reaction Ru(tmm)* → Ru* + tmm* on Ru(0001), tmm: trimethylenemethane / r2SCAN+rVV10//rev-vdW-DF2 (remark: the same calculation in rev-vdW-DF2 missed its lab check) / activation energy from the adsorbed reactant: 0.60 eV
dissociation of adsorbed RhCl(CO)2 into adsorbed Rh(CO)2 and Cl on NH-precovered Rh(111) (4.0 NH per nm²), 1.01 nm² cell / r2SCAN+rVV10//rev-vdW-DF2 (remark: the same calculation in rev-vdW-DF2 missed its lab check on clean surfaces' barriers; the slab's lower magnetic state isn't used) / activation energy from the adsorbed reactant: 0.63 eV / TS energy vs. gas-phase reactant: -3.32 eV / change in transition-state energy from the clean surface, with both energies relative to the gas: 0.56 eV
CHC(ads) → C2(ads) + H(ads) on IrAl(110) with mixed Al/Ir termination / rev-vdW-DF2 (remark: this method missed its lab check) / activation energy from the adsorbed reactant: 1.06 eV
the reaction cyclo[CH(SiCl)CHCHCHCH]* → (Cp)* + SiCl* on Si-terminated TaSi2(10-12) / optB88-vdW//rev-vdW-DF2 (remark: the same calculation in rev-vdW-DF2 missed its lab check) / activation energy from the adsorbed reactant: 0.70 eV
the reaction CHNH2* → NH2* + CH* on Si-terminated tetragonal WSi2(112) / RPBE//rev-vdW-DF2 (remark: the surface itself rearranges) / activation energy from the adsorbed reactant: 0.67 eV
decomposition of surface-bound SiHCl3 to surface-bound SiHCl2 and chlorine adatom on Mo(111) / rev-vdW-DF2 (remark: this method missed its lab check; it probably has a faster way to split; the saddle is mainly another motion than the bond's breaking) / activation energy from the adsorbed reactant: 0.20 eV / TS energy vs. gas-phase reactant: -0.52 eV
cleavage of chlorine from surface-bound SiCl2F, with SiClF and Cl both staying adsorbed, on Mo3Si(110) terminated by silicon / optB88-vdW//rev-vdW-DF2 (remark: the same calculation in rev-vdW-DF2 missed its lab check) / activation energy from the adsorbed reactant: 0.39 eV
bond cleavage in Mo(PF3)5* yielding Mo(PF3)4* and PF3* on a hexagonal MoSi2(10-11) surface terminated by Si atoms / r2SCAN+rVV10//rev-vdW-DF2 (remark: the same calculation in rev-vdW-DF2 missed its lab check) / activation energy from the adsorbed reactant: 0.84 eV
C2H5* fragmentation step giving CH3* + CH2* on an Al3Sc(111) slab with an Al/Sc mixed termination / RPBE//rev-vdW-DF2 / activation energy from the adsorbed reactant: 1.81 eV
CNH2(ads) → CNH(ads) + H(ads) on CoSi(100) with mixed Co/Si termination / RPBE//rev-vdW-DF2 / activation energy from the adsorbed reactant: 0.87 eV
the reaction SiHI* → SiH* + I* on Ni/Si-terminated NiSi(111) / optB88-vdW//rev-vdW-DF2 (remark: the same calculation in rev-vdW-DF2 missed its lab check) / activation energy from the adsorbed reactant: 0.41 eV
reaction Si2H6* → 2 SiH3* on Si-terminated C54-TiSi2(111) precovered with 8.8 Si per nm², 1.36 nm² cell / r2SCAN+rVV10//rev-vdW-DF2 (remark: the same calculation in rev-vdW-DF2 missed its lab check on clean surfaces' barriers) / activation energy from the adsorbed reactant: 0.89 eV / reverse barrier referenced to the products adsorbed separately: 1.94 eV / TS energy vs. gas-phase reactant: 0.55 eV